According to LDA, monoclinic (P21/c) Hf0.25Zr0.75O2 with Ga on 6.25% of the cation sites and compensating vacancies on 1.56% of the O sites (stress-free, one quasi-random Zr23Hf7Ga2O63 cell) (remark: not checked against measurements) has a relative energy with respect to the ferroelectric Pca2_1 phase of -34.7 meV per formula unit.